Computed values

Compound & Case & Theory & Remark & Singlet–triplet electronic energy gap (E_S − E_T) [eV] \\
\hline
gaseous Mo(acac)3⁺ & triplet, cation of: tris(acetylacetonato)molybdenum & ωB97M-V//ωB97X-D3(BJ) & the singlet is spin-contaminated, so the true gap is probably about twice this & 0.32 \\
gaseous MnCp(CO)(SMe2) & name: carbonyl(cyclopentadienyl)(dimethyl sulfide)manganese & PBE0-D3(BJ)//ωB97X-D3(BJ) & the singlet is spin-contaminated, so the true gap is probably about twice this & 0.37 \\
gaseous CuF(hfac)⁺ & triplet, cation of: fluoro(hexafluoroacetylacetonato)copper & PBE0-D3(BJ)//ωB97X-D3(BJ) & the singlet is spin-contaminated, so the true gap is probably about twice this; a ground state's spin is unsure & 0.03 \\
gaseous V(NHMe)4⁻ & triplet, anion of: tetrakis(methylamido)vanadium & B2GP-PLYP-D3(BJ)//ωB97X-D3(BJ) & the singlet is spin-contaminated, so the true gap is probably about twice this & 0.52 \\